Computed values

Calculations on wurtzite AlN with Mg on 8.33% of the cation sites and Ti on 8.33% of the cation sites ((0001) film at +1% biaxial strain, one quasi-random Al40Mg4Ti4N48 cell, single domain) with r²SCAN (remark: not checked against measurements) yield an elastic constant C11 of 351 GPa, an elastic constant C12 of 127 GPa, an elastic constant C13 of 112 GPa, an elastic constant C33 of 284 GPa and an elastic constant C44 of 117 GPa.

Calculations on wurtzite AlN with Y on 33.3% of the cation sites ((0001) film at +1% biaxial strain, one quasi-random Al32Y16N48 cell, single domain) with LDA (remark: not checked against measurements) yield an elastic constant C11 of 250 GPa, an elastic constant C12 of 133 GPa, an elastic constant C13 of 123 GPa, an elastic constant C33 of 208 GPa and an elastic constant C44 of 82 GPa.

With LDA, we obtain for wurtzite AlN with Mg on 25% of the cation sites and Ta on 12.5% of the cation sites ((0001) film at -2% biaxial strain, one quasi-random Al30Mg12Ta6N48 cell, single domain) (remark: not checked against measurements) an elastic constant C11 of 320 GPa, an elastic constant C12 of 152 GPa, an elastic constant C13 of 119 GPa, an elastic constant C33 of 273 GPa and an elastic constant C44 of 78 GPa.

With r2SCAN+rVV10, we obtain for Zn/Mo co-substituted wurtzite GaN with cation-site fractions of 6.25% Zn and 2.08% Mo (no applied stress, one SQS realization with cell contents Ga44Zn3MoN48, uniformly poled (one domain)) (remark: not checked against measurements) an elastic constant C11 of 348 GPa, an elastic constant C12 of 135 GPa, an elastic constant C13 of 98 GPa, an elastic constant C33 of 374 GPa and an elastic constant C44 of 90 GPa.

Calculations on Mg/Hf co-substituted wurtzite GaN with cation-site fractions of 8.33% Mg and 8.33% Hf (single-domain (0001) epitaxial film, -2% biaxial strain, alloy modeled by one Ga40Mg4Hf4N48 SQS) with LDA (remark: not checked against measurements) yield an elastic constant C11 of 351 GPa, an elastic constant C12 of 164 GPa, an elastic constant C13 of 120 GPa, an elastic constant C33 of 367 GPa and an elastic constant C44 of 78 GPa.

With HSE06, we obtain for Pca2_1 HfO2:Zr (50% of cation sites) with the dopants placed in successive adjacent cation planes perpendicular to the polar phase's c axis (cell and ions relaxed to zero stress, Hf16Zr16O64 cell, single-domain state, 1 along the long axis, 3 along P measured from the fluorite phase) (remark: not checked against measurements) an elastic constant C11 of 370 GPa, an elastic constant C22 of 415 GPa, an elastic constant C33 of 407 GPa, an elastic constant C23 of 133 GPa, an elastic constant C13 of 105 GPa and an elastic constant C12 of 141 GPa.

With r²SCAN, we obtain for Ge-doped wurtzite GaN with Ge on 18.8% of cation sites and charge-compensating vacancies on 6.25% of cation sites (no applied stress, one SQS realization with cell contents Ga36Ge9N48, uniformly poled (one domain)) (remark: not checked against measurements) an elastic constant C11 of 324 GPa, an elastic constant C12 of 115 GPa, an elastic constant C13 of 83 GPa, an elastic constant C33 of 353 GPa and an elastic constant C44 of 89 GPa.

With r²SCAN, we obtain for polar orthorhombic (Pca21) Hf0.5Zr0.5O2 with Ga on 6.25% of the cation sites, Sc on 6.25% of the cation sites and compensating vacancies on 3.12% of the O sites (stress-free, one quasi-random Hf14Zr14Ga2Sc2O62 cell, single domain, axis 1 the long one and 3 along the polarization as counted from fluorite) (remark: not checked against measurements; a more distorted form of the stress-free polar phase is lower) an elastic constant C11 of 305 GPa, an elastic constant C22 of 369 GPa, an elastic constant C33 of 368 GPa, an elastic constant C23 of 127 GPa, an elastic constant C13 of 92 GPa and an elastic constant C12 of 118 GPa.

Calculations on wurtzite GaN with Mg on 25% of the cation sites and Hf on 25% of the cation sites (stress-free, one quasi-random Ga24Mg12Hf12N48 cell, single domain) with r²SCAN (remark: not checked against measurements) yield an elastic constant C11 of 259 GPa, an elastic constant C12 of 125 GPa, an elastic constant C13 of 112 GPa, an elastic constant C33 of 180 GPa and an elastic constant C44 of 77 GPa.

Calculations on polar orthorhombic (Pca21) ZrO2 with Ba on 3.12% of the cation sites and compensating vacancies on 1.56% of the O sites ((001) film at +1% biaxial strain, one quasi-random Zr31BaO63 cell, single domain, axis 1 the long one and 3 along the polarization as counted from fluorite) with GGA-PBEsol (remark: not checked against measurements) yield an elastic constant C11 of 299 GPa, an elastic constant C22 of 332 GPa, an elastic constant C33 of 328 GPa, an elastic constant C23 of 107 GPa, an elastic constant C13 of 90 GPa and an elastic constant C12 of 105 GPa.

With LDA, we obtain for In-substituted wurtzite AlN (8.33% cation-site substitution) (single-domain (0001) epitaxial film, +3% biaxial strain, alloy modeled by one Al44In4N48 SQS) (remark: not checked against measurements) an elastic constant C11 of 327 GPa, an elastic constant C12 of 100 GPa, an elastic constant C13 of 108 GPa, an elastic constant C33 of 276 GPa and an elastic constant C44 of 116 GPa.

Calculations on polar o-Hf0.5Zr0.5O2 with 6.25% of the cations replaced by Y and 1.56% of the O sites left vacant as compensation (single-domain (111) epitaxial film at +2% in-plane biaxial strain, single Hf15Zr15Y2O63 SQS, 1 ∥ long axis, 3 ∥ polarization defined relative to the fluorite phase) with LDA (remark: not checked against measurements) yield an elastic constant C11 of 341 GPa, an elastic constant C22 of 378 GPa, an elastic constant C33 of 373 GPa, an elastic constant C23 of 122 GPa, an elastic constant C13 of 105 GPa and an elastic constant C12 of 132 GPa.

Calculations on polar orthorhombic (Pca21) HfO2 with N on 3.12% of the anion sites and F on 3.12% of the anion sites (cell and ions relaxed to zero stress, Hf32O60N2F2 cell, single-domain state, 1 along the long axis, 3 along P measured from the fluorite phase) with HSE06 (remark: not checked against measurements) yield an elastic constant C11 of 383 GPa, an elastic constant C22 of 421 GPa, an elastic constant C33 of 422 GPa, an elastic constant C23 of 136 GPa, an elastic constant C13 of 108 GPa and an elastic constant C12 of 144 GPa.

With GGA-PBEsol, we obtain for Li/B co-substituted wurtzite ZnO with cation-site fractions of 16.7% Li and 16.7% B (no applied stress, one SQS realization with cell contents Zn32Li8B8O48, uniformly poled (one domain)) (remark: not checked against measurements) an elastic constant C11 of 153 GPa, an elastic constant C12 of 77 GPa, an elastic constant C13 of 69 GPa, an elastic constant C33 of 148 GPa and an elastic constant C44 of 35 GPa.

With GGA-PBEsol, we obtain for polar o-Hf0.5Zr0.5O2 with 12.5% of the cations replaced by Nd and 3.12% of the O sites left vacant as compensation (fully relaxed (zero stress), one Hf14Zr14Nd4O62 SQS realization, single ferroelectric domain, Voigt axes 1 ∥ long lattice vector and 3 ∥ P counted from fluorite) (remark: not checked against measurements) an elastic constant C11 of 303 GPa, an elastic constant C22 of 351 GPa, an elastic constant C33 of 353 GPa, an elastic constant C23 of 128 GPa, an elastic constant C13 of 111 GPa and an elastic constant C12 of 136 GPa.

With r2SCAN+rVV10, we obtain for Gd-substituted wurtzite GaN (8.33% cation-site substitution) (single-domain (0001) epitaxial film, -1% biaxial strain, alloy modeled by one Ga44Gd4N48 SQS) (remark: not checked against measurements) an elastic constant C11 of 332 GPa, an elastic constant C12 of 147 GPa, an elastic constant C13 of 114 GPa, an elastic constant C33 of 353 GPa and an elastic constant C44 of 82 GPa.

Calculations on Be-substituted wurtzite ZnO (25% cation-site substitution) (single-domain (0001) epitaxial film, +2% biaxial strain, alloy modeled by one Zn36Be12O48 SQS) with r²SCAN (remark: not checked against measurements) yield an elastic constant C11 of 227 GPa, an elastic constant C12 of 113 GPa, an elastic constant C13 of 106 GPa, an elastic constant C33 of 217 GPa and an elastic constant C44 of 56 GPa.

Calculations on polar orthorhombic (Pca21) ZrO2 with Y on 6.25% of the cation sites, Ti on 3.12% of the cation sites and compensating vacancies on 1.56% of the O sites (stress-free, one quasi-random Zr29Y2TiO63 cell, single domain, axis 1 the long one and 3 along the polarization as counted from fluorite) with r2SCAN+rVV10 (remark: not checked against measurements) yield an elastic constant C11 of 353 GPa, an elastic constant C22 of 375 GPa, an elastic constant C33 of 375 GPa, an elastic constant C23 of 127 GPa, an elastic constant C13 of 111 GPa and an elastic constant C12 of 141 GPa.

Calculations on Gd,Ce-codoped polar orthorhombic (Pca2_1) Hf0.5Zr0.5O2 with Gd on 12.5% and Ce on 6.25% of the cation sites and compensating vacancies on 3.12% of the O sites (fully relaxed (zero stress), one Hf13Zr13Gd4Ce2O62 SQS realization, single ferroelectric domain, Voigt axes 1 ∥ long lattice vector and 3 ∥ P counted from fluorite) with HSE06 (remark: not checked against measurements; the polar phase is strongly distorted; a more distorted form of the stress-free polar phase is lower) yield an elastic constant C11 of 318 GPa, an elastic constant C22 of 399 GPa, an elastic constant C33 of 399 GPa, an elastic constant C23 of 136 GPa, an elastic constant C13 of 110 GPa and an elastic constant C12 of 119 GPa.

Calculations on polar o-ZrO2 with 12.5% of the cations replaced by La and 3.12% of the O sites left vacant as compensation (fully relaxed (zero stress), one Zr28La4O62 SQS realization, single ferroelectric domain, Voigt axes 1 ∥ long lattice vector and 3 ∥ P counted from fluorite) with GGA-PBEsol (remark: not checked against measurements; the polar phase is strongly distorted) yield an elastic constant C11 of 289 GPa, an elastic constant C22 of 363 GPa, an elastic constant C33 of 351 GPa, an elastic constant C23 of 132 GPa, an elastic constant C13 of 98 GPa and an elastic constant C12 of 119 GPa.

With LDA, we obtain for polar orthorhombic (Pca21) ZrO2 with Ca on 3.12% of the cation sites and compensating vacancies on 1.56% of the O sites ((001) film at 0% biaxial strain, one quasi-random Zr31CaO63 cell, single domain, axis 1 the long one and 3 along the polarization as counted from fluorite) (remark: not checked against measurements) an elastic constant C11 of 385 GPa, an elastic constant C22 of 380 GPa, an elastic constant C33 of 371 GPa, an elastic constant C23 of 132 GPa, an elastic constant C13 of 131 GPa and an elastic constant C12 of 163 GPa.

With LDA, we obtain for polar orthorhombic (Pca21) Hf0.5Zr0.5O2 with Te on 12.5% of the cation sites (fully relaxed (zero stress), one Hf14Zr14Te4O64 SQS realization, single ferroelectric domain, Voigt axes 1 ∥ long lattice vector and 3 ∥ P counted from fluorite) (remark: not checked against measurements) an elastic constant C11 of 378 GPa, an elastic constant C22 of 363 GPa, an elastic constant C33 of 357 GPa, an elastic constant C23 of 131 GPa, an elastic constant C13 of 128 GPa and an elastic constant C12 of 166 GPa.

Calculations on polar orthorhombic (Pca2_1) ZrO2, Si on 6.25% of cation sites, uncompensated O vacancies on 3.12% of O sites (fully relaxed (zero stress), one Zr30Si2O62 SQS realization, single ferroelectric domain, Voigt axes 1 ∥ long lattice vector and 3 ∥ P counted from fluorite) with GGA-PBEsol (remark: not checked against measurements) yield an elastic constant C11 of 320 GPa, an elastic constant C22 of 358 GPa, an elastic constant C33 of 360 GPa, an elastic constant C23 of 129 GPa, an elastic constant C13 of 109 GPa and an elastic constant C12 of 127 GPa.

With LDA, we obtain for polar orthorhombic (Pca21) HfO2 with Si on 6.25% of the cation sites (single-domain (001) epitaxial film at -1% in-plane biaxial strain, single Hf30Si2O64 SQS, 1 ∥ long axis, 3 ∥ polarization defined relative to the fluorite phase) (remark: not checked against measurements) an elastic constant C11 of 390 GPa, an elastic constant C22 of 406 GPa, an elastic constant C33 of 422 GPa, an elastic constant C23 of 153 GPa, an elastic constant C13 of 128 GPa and an elastic constant C12 of 164 GPa.

Calculations on polar orthorhombic (Pca2_1) HfO2, Si on 6.25% of cation sites, uncompensated O vacancies on 3.12% of O sites (fully relaxed (zero stress), one Hf30Si2O62 SQS realization, single ferroelectric domain, Voigt axes 1 ∥ long lattice vector and 3 ∥ P counted from fluorite) with r2SCAN+rVV10 (remark: not checked against measurements) yield an elastic constant C11 of 366 GPa, an elastic constant C22 of 395 GPa, an elastic constant C33 of 378 GPa, an elastic constant C23 of 138 GPa, an elastic constant C13 of 111 GPa and an elastic constant C12 of 149 GPa.

With r²SCAN, we obtain for Ca/Hf co-substituted wurtzite AlN with cation-site fractions of 8.33% Ca and 8.33% Hf (single-domain (0001) epitaxial film, +3% biaxial strain, alloy modeled by one Al40Ca4Hf4N48 SQS) (remark: not checked against measurements) an elastic constant C11 of 290 GPa, an elastic constant C12 of 105 GPa, an elastic constant C13 of 109 GPa, an elastic constant C33 of 220 GPa and an elastic constant C44 of 115 GPa.

With r²SCAN, we obtain for B-substituted wurtzite GaN (12.5% cation-site substitution) (no applied stress, one SQS realization with cell contents Ga42B6N48, uniformly poled (one domain)) (remark: not checked against measurements) an elastic constant C11 of 387 GPa, an elastic constant C12 of 137 GPa, an elastic constant C13 of 106 GPa, an elastic constant C33 of 397 GPa and an elastic constant C44 of 107 GPa.

With GGA-PBEsol, we obtain for Be/Si co-substituted wurtzite GaN with cation-site fractions of 25% Be and 25% Si (no applied stress, one SQS realization with cell contents Ga24Be12Si12N48, uniformly poled (one domain)) (remark: not checked against measurements) an elastic constant C11 of 367 GPa, an elastic constant C12 of 118 GPa, an elastic constant C13 of 94 GPa, an elastic constant C33 of 407 GPa and an elastic constant C44 of 108 GPa.

With GGA-PBEsol, we obtain for Mg/Zr co-substituted wurtzite Al0.75Sc0.25N with cation-site fractions of 2.08% Mg and 2.08% Zr (no applied stress, one SQS realization with cell contents Al34Sc12ZrMgN48, uniformly poled (one domain)) (remark: not checked against measurements) an elastic constant C11 of 303 GPa, an elastic constant C12 of 144 GPa, an elastic constant C13 of 128 GPa, an elastic constant C33 of 217 GPa and an elastic constant C44 of 96 GPa.

Calculations on Be/Ti co-substituted wurtzite GaN with cation-site fractions of 16.7% Be and 16.7% Ti (no applied stress, one SQS realization with cell contents Ga32Be8Ti8N48, uniformly poled (one domain)) with r2SCAN+rVV10 (remark: not checked against measurements) yield an elastic constant C11 of 330 GPa, an elastic constant C12 of 135 GPa, an elastic constant C13 of 113 GPa, an elastic constant C33 of 317 GPa and an elastic constant C44 of 90 GPa.

With GGA-PBEsol, we obtain for polar orthorhombic (Pca21) HfO2 with C on 3.12% of the cation sites (fully relaxed (zero stress), one Hf31CO64 SQS realization, single ferroelectric domain, Voigt axes 1 ∥ long lattice vector and 3 ∥ P counted from fluorite) (remark: not checked against measurements) an elastic constant C11 of 370 GPa, an elastic constant C22 of 376 GPa, an elastic constant C33 of 381 GPa, an elastic constant C23 of 127 GPa, an elastic constant C13 of 116 GPa and an elastic constant C12 of 141 GPa.

Calculations on ZrO2:(Mg,Mo) in the polar Pca2₁ phase, on 3.12% and 3.12% of cation sites respectively (fully relaxed (zero stress), one Zr30MgMoO64 SQS realization, single ferroelectric domain, Voigt axes 1 ∥ long lattice vector and 3 ∥ P counted from fluorite) with LDA (remark: not checked against measurements) yield an elastic constant C11 of 379 GPa, an elastic constant C22 of 379 GPa, an elastic constant C33 of 363 GPa, an elastic constant C23 of 127 GPa, an elastic constant C13 of 118 GPa and an elastic constant C12 of 154 GPa.